Simulation summary

Formula	Case	Functional	Remark	non-dissociative adsorption energy (negative if bound) [eV]
amorphous SiO₂ with 4.1 OH per 100 Å² of surface	H2O adsorbed on a full inhibitor layer of HCOOH (bound by HCOOH + OH* → CHO2* + H2O; 4.1 per nm²), 1.45 nm² cell	HSE06-D3(BJ)//r2SCAN+rVV10	r2SCAN+rVV10 missed its lab check on layers' densities and losses; one patch of a glass that a learned potential made; the reference surface relaxed to a lower form; the slab has a lower form	-0.55